{"formula": "P vacancy near the interface between Al₂O₃ and In-terminated InP(001)", "case": "1.9 Å into the InP from interface 2, the lower cation-terminated (001) face of InP against Al2O3, at a site bonded to 4 In", "xc": "TASK", "remark": "one site in one model; the same calculation in HSE06 missed its lab check", "Hubbard U of the defect level, U_eff, with q = -2 as the middle charge state [eV]": 0.10}
{"formula": "HfO₂/GaAs(110) with As_Ga near the interface", "case": "1.1 Å into the GaAs from interface 2, the lower (110) face of GaAs against HfO2, at a site bonded to 3 As + 1 O", "xc": "HSE06", "remark": "one site in one model; includes a wider rearrangement of the stack; not converged with the cell's size; this method missed its lab check", "Hubbard U of the defect level, U_eff, with q = 0 as the middle charge state [eV]": 1.30}
{"formula": "Al₂O₃/Al₀.₂₅Ga₀.₇₅N(0001) with N_O near the interface", "case": "4.5 Å into the amorphous Al2O3 from interface 2, the N face, (000-1), of Al0.25Ga0.75N against Al2O3, at a site bonded to 3 Al", "xc": "HSE06", "remark": "one site in one model; this method missed its lab check", "Hubbard U of the defect level, U_eff, with q = 0 as the middle charge state [eV]": 0.69}
{"formula": "interstitial H near the interface of amorphous Y2O3 on amorphous SiO2", "case": "1.3 Å into the amorphous SiO2 from interface 1, bonded to 1 O at charge +1, bonded to 1 Si at charge -1", "xc": "TASK", "remark": "one site in one model; includes a wider rearrangement of the stack; not converged with the cell's size; the same calculation in HSE06 missed its lab check", "Hubbard U of the defect level, U_eff, with q = 0 as the middle charge state [eV]": -5.25}
{"formula": "O-vacancy defect near the HfO₂(100) (orthorhombic)/SiO₂ (amorphous) interface", "case": "5.9 Å into the amorphous SiO2 from interface 2, at a site bonded to 2 Si", "xc": "HISS", "remark": "one site in one model; the same calculation in HSE06 missed its lab check", "Hubbard U of the defect level, U_eff, with q = +1 as the middle charge state [eV]": -1.65}
{"formula": "an Al vacancy near the interface of SiO2 on the polar faces of Al0.25Ga0.75N", "case": "3.9 Å into the Al0.25Ga0.75N from interface 2, the N face, (000-1), of Al0.25Ga0.75N against SiO2, at a site bonded to 4 N", "xc": "HSE06", "remark": "one site in one model; not converged with the cell's size; an unsure charge correction; this method missed its lab check", "Hubbard U of the defect level, U_eff, with q = -2 as the middle charge state [eV]": 0.48}
{"formula": "oxygen vacancy near the interface between amorphous Al₂O₃ and SnO(001)", "case": "4.9 Å into the amorphous Al2O3 from interface 2, at a site bonded to 3 Al", "xc": "r2SCAN+rVV10", "remark": "one site in one model; a lower structure may be missing; the same calculation in HSE06 missed its lab check", "Hubbard U of the defect level, U_eff, with q = +1 as the middle charge state [eV]": -0.97}
{"formula": "interstitial O near the interface of SiO2 on Si0.75Ge0.25(001) strained to Si", "case": "0.1 Å into the Si0.75Ge0.25 from interface 1, bonded to 2 Si at charge 0, bonded to 2 Si at charge -2", "xc": "HISS", "remark": "one site in one model; its rebonding leaves an atom further out short of a bond; the same calculation in HSE06 missed its lab check", "Hubbard U of the defect level, U_eff, with q = -1 as the middle charge state [eV]": -2.74}
{"formula": "interstitial O near the interface of amorphous HfO2 on amorphous In2O3", "case": "0.3 Å into the amorphous HfO2 from interface 2, bonded to 1 Hf + 2 O at charge +2, bonded to 3 Hf at charge -2", "xc": "r2SCAN", "remark": "one site in one model; not converged with the cell's size; its depth differs with its charge; the same calculation in HSE06 missed its lab check", "Hubbard U of the defect level, U_eff, with q = 0 as the middle charge state [eV]": 1.51}
{"formula": "a Mo vacancy near the interface of amorphous HfO2 on monolayer MoS2", "case": "3.1 Å into the monolayer MoS2 from interface 2, at a site bonded to 6 S", "xc": "HSE06+D3(BJ)", "remark": "one site in one model; the carrier is trapped on other atoms nearby; not converged with the cell's size; a broken-symmetry spin state; this method missed its lab check", "Hubbard U of the defect level, U_eff, with q = +2 as the middle charge state [eV]": 0.19, "Hubbard U of the defect level, U_eff, with q = +1 as the middle charge state [eV]": 0.45}
{"formula": "As vacancy near the interface of pseudomorphic In₀.₅Al₀.₅As on In₀.₅Ga₀.₅As(001)", "case": "5.1 Å into the In0.5Al0.5As from interface 1, at a site bonded to 2 Al + 2 In", "xc": "r2SCAN", "remark": "one site in one model; the defect moves or rebonds away from this site; includes a wider rearrangement of the stack; not converged with the cell's size; the same calculation in HSE06 missed its lab check", "Hubbard U of the defect level, U_eff, with q = -2 as the middle charge state [eV]": -0.15}
{"formula": "V_O near the interface of an amorphous Al₂O₃ layer on bixbyite In₂O₃(001)", "case": "7.2 Å into the bixbyite In2O3 from interface 2, at a site bonded to 4 In", "xc": "HISS", "remark": "one site in one model; the same calculation in HSE06 missed its lab check", "Hubbard U of the defect level, U_eff, with q = +1 as the middle charge state [eV]": 0.01}
{"formula": "C vacancy near the interface of SiO₂ on the (112̄0) face of 4H-SiC", "case": "6.9 Å into the 4H-SiC from interface 1, at a site bonded to 4 Si", "xc": "TASK", "remark": "one site in one model; the same calculation in HSE06 missed its lab check", "Hubbard U of the defect level, U_eff, with q = +1 as the middle charge state [eV]": 0.04, "Hubbard U of the defect level, U_eff, with q = 0 as the middle charge state [eV]": 1.27, "Hubbard U of the defect level, U_eff, with q = -1 as the middle charge state [eV]": -0.28}
{"formula": "substitutional nitrogen (N_O) near the interface in an amorphous SiO₂-on-InGaZnO₄ stack, both layers amorphous", "case": "3.0 Å into the amorphous InGaZnO4 from interface 1, at a site bonded to 1 Ga + 1 In + 2 Zn", "xc": "HISS", "remark": "one site in one model; includes a wider rearrangement of the stack; not converged with the cell's size; its depth differs with its charge; the same calculation in HSE06 missed its lab check", "Hubbard U of the defect level, U_eff, with q = +1 as the middle charge state [eV]": 1.39, "Hubbard U of the defect level, U_eff, with q = 0 as the middle charge state [eV]": -0.74}
{"formula": "interstitial oxygen near the interfaces of a ZrO₂/SiO₂ bilayer dielectric on Si(001)", "case": "2.4 Å into the amorphous SiO2 from interface 3, the second interface of SiO2 with ZrO2, bonded to 2 Si at charge 0, bonded to 2 Si at charge -2", "xc": "TASK", "remark": "one site in one model; the defect moves or rebonds away from this site; not converged with the cell's size; the same calculation in HSE06 missed its lab check", "Hubbard U of the defect level, U_eff, with q = -1 as the middle charge state [eV]": -0.22}
{"formula": "interface-adjacent O interstitial in the Al₂SiO₅/GaN(0001) heterostructure", "case": "3.1 Å into the amorphous Al2SiO5 from interface 2, the N face, (000-1), of GaN against Al2SiO5, bonded to 1 Al + 1 O at charge +1, bonded to 1 Al + 1 Si at charge -2", "xc": "HSE06", "remark": "one site in one model; the defect moves or rebonds away from this site; this method missed its lab check", "Hubbard U of the defect level, U_eff, with q = 0 as the middle charge state [eV]": 1.83}